| compound | symmetry | system | functional | remark | result |
|---|---|---|---|---|---|
| HfTaIn4 | P4/mmm, No. 123 | - | BLYP | - | lowest optical phonon frequency at Γ (imaginary shown as negative) 52.12 cm-1 |
| Si3N2O3 | Cmcm, No. 63 | - | r²SCAN | doubtful: it relaxed to a cell whose proportions differ from the given one's by over 8% | lowest optical phonon frequency at Γ (imaginary shown as negative) 130.7 cm-1; orientationally averaged electronic relative permittivity ε_r,∞ 3.694; n_avg (long-wavelength limit, mean over directions) 1.922 |
| In2SnS | I-42d, No. 122 | - | LDA | - | lowest optical phonon frequency at Γ (imaginary shown as negative) 37.98 cm-1 |
| Cd3ZnSe2Te2 | R3m | - | GGA-PBEsol | - | lowest optical phonon frequency at Γ (imaginary shown as negative) 26.54 cm-1 |
| Ti2ZnGe | P4/mmm, No. 123 | - | PET-MAD-S 1.6 (machine-learned potential) | - | lowest optical phonon frequency at Γ (imaginary shown as negative) 146.6 cm-1 |
| Sc2S | P-3m1, No. 164 | - | HSE | - | lowest optical phonon frequency at Γ (imaginary shown as negative) 179.7 cm-1 |
| Ta3Nb3As3Sb2P | C2, No. 5 | under 2 GPa pressure | GGA-PBEsol | - | lowest optical phonon frequency at Γ (imaginary shown as negative) 82.55 cm-1 |
| ordered In0.5Al0.5Sb | P-4m2, No. 115 | +1.6% biaxial strain parallel to (001) | LDA | - | lowest optical phonon frequency at Γ (imaginary shown as negative) 38.09 cm-1 |
| In2Al2PAs3 | R3m, No. 160 | under +1.12% shear between [1-100] and [11-20] | HSE | - | lowest optical phonon frequency at Γ (imaginary shown as negative) 46.21 cm-1 |
| Zn4Ag3 | I4/mmm, No. 139 | - | PET-OMat-S (machine-learned potential) | - | lowest optical phonon frequency at Γ (imaginary shown as negative) 46.61 cm-1 |
| Mg2LiGaS4 | I-42m, No. 121 | - | r²SCAN | - | lowest optical phonon frequency at Γ (imaginary shown as negative) 125.9 cm-1; orientationally averaged electronic relative permittivity ε_r,∞ 4.088; n_avg (long-wavelength limit, mean over directions) 2.022; linear birefringence (e-ray index minus o-ray index) 0.029 |
| VPtGa | P63/mmc | - | PET-OMat-S (machine-learned potential) | not the ground state | lowest optical phonon frequency at Γ (imaginary shown as negative) 66.93 cm-1 |